First-principles data

According to LDA, CaZrO3 in Pm-3m (on the lattice of CaGeO3) has a computed bandgap of 2.78 eV.

According to MS-PBEl, TiNbRu4Rh2Al4 in C2/m has a mean atomic volume of 14.0 A^3/atom.

At the r2SCAN level, Ir4Sb3AsTe4 in Cm shows a formation energy of -0.46 eV atom⁻¹.

According to LDA, InAlN2 in R3m (+1.5% biaxial strain in the (10-10) plane) has a computed minimum vertical band gap of 0.683 eV. When Al0.5In0.5N (alloy, wurtzite, P63mc) is measured, the optical gap is 2.56 eV (film, sputtered on sapphire, degenerate n-type 10^20-10^21 cm-3, Burstein-Moss shifted).

At the SCAN+rVV10 level, TaCo5 in Cmmm shows a net spin moment of 1.10 μ_B/atom.

At the HSE06 level, NaInRuH6 in P312 shows a mean atomic volume of 11.2 A^3/atom.

At the HSE06 level, Nb2Mn3Sn in R-3m (on the lattice of Nb2Mn3Ge) shows an electronic density of states near the Fermi level (within about 0.2 eV) of 0.527 states/eV per atom, a spin polarisation in the vicinity of the Fermi level of -14.92 % and a maximum site-projected spin moment of 4.019 Bohr magnetons.

According to HSEsol, Pt3Au6ZnHg2 in Cmm2 (-1% biaxial strain in the (100) plane) has a computed bandgap of 0.00 eV.